Calculated properties

monoclinic CuPdTe2 (C2/m) by DFT (r2SCAN) => permittivity at 633 nm (ε1) -8.0, permittivity at 633 nm (ε2) 14
CaCo2CP (Cmcm) by DFT (r2SCAN) => reflectance (450 nm) 53 %, reflectance (550 nm) 49 %, reflectance (633 nm) 49 %, reflectance (650 nm) 49 %